1. C14 CaMg2, neutral magnesium vacancy defect (12-fold site), 36-atom cell, Mg-rich: PBEsol (remark: doubtful) energy of formation 0.9 eV
2. Pt10AuAlP2 (Pmmm), neutral platinum vacancy defect (12-fold site), 28-atom cell, from the pure elements: PBE energy of formation 0.8 eV
3. hexagonal close-packed Ru, neutral boron at an interstitial site, 36-atom cell, from the pure elements: PET-OMAD-S (machine-learned potential) energy of formation 1.5 eV
4. Mo2SSeTe2 (P3m1), neutral tellurium vacancy defect (site 2 of 2), 24-atom cell, from the pure elements: MACE-MPA-0+D3(BJ) (machine-learned potential) energy of formation 2.1 eV